DFT results

Calculations on MgO4Sc2 in Cmc21 with PBE yield a volume of 10.8 Å³/atom.
Calculations on H4MnNi4 in I4/m with r²SCAN yield a volume of 7.1 Å³/atom.